At the r2SCAN+rVV10 level, LiTlNpCl6 in P-31c (remark: without LO-TO splitting) shows an ω_max(Γ) of 325 cm-1. According to r2SCAN+rVV10, KPbScBr6 in P-31c (remark: has imaginary modes; without LO-TO splitting) has an ω_max(Γ) of 259 cm-1.